DFT results

Formula	Symmetry	System	Method	Remark	Result
Si	Fd-3m	As on Si's site at the perfect screw dislocation, Burgers vector 1/2⟨110⟩, line along ⟨110⟩, core structure: glide set, reconstructed with a double period, one defect per 15.4 Å of line	DFT-r2SCAN	this method missed its lab check	dislocation binding energy for a Fermi level 0.21 eV above the valence band maximum, positive if attractive 0.09 eV; dislocation binding energy for a Fermi level 0.57 eV above the valence band maximum, positive if attractive 0.25 eV
silicon carbide	#186	W substituting for Si at the 30° Si-core basal Shockley partial, 4H polytype, Burgers vector 1/3⟨1-100⟩, line along ⟨11-20⟩, glide plane (0001), core structure: glide set, with its core atoms paired along the line, one defect per 12.3 Å of line	DFT-r2SCAN	this method missed its lab check in Si	defect–dislocation interaction energy at defect charge q = +1, with attraction counted as positive 0.87 eV; defect–dislocation interaction energy at defect charge q = +2, with attraction counted as positive 0.61 eV; defect–dislocation interaction energy at defect charge q = 0, with attraction counted as positive 0.79 eV
gallium arsenide	#216	Te replacing As at the Ga-core Frank partial of vacancy type, b = 1/3⟨111⟩, ξ = ⟨110⟩, SF plane (111), best core geometry from the search, supercell length 16.0 Å per defect along the line	DFT-r2SCAN	this method missed its lab check in Si; includes the potential of a charged line, which depends on the cell	defect–dislocation interaction energy at defect charge q = +1, with attraction counted as positive 0.40 eV
indium phosphide	#216	Ga_In substitutional defect at a 90° Shockley partial with P core, Burgers vector 1/6⟨112⟩, line along ⟨110⟩, glide plane (111), core structure: glide set, with the double-period reconstruction, one defect per 16.7 Å of line	DFT-r2SCAN	this method missed its lab check in Si	dislocation binding energy for a Fermi level 0.49 eV above the valence band maximum, positive if attractive 0.19 eV; dislocation binding energy for a Fermi level 1.03 eV above the valence band maximum, positive if attractive 0.19 eV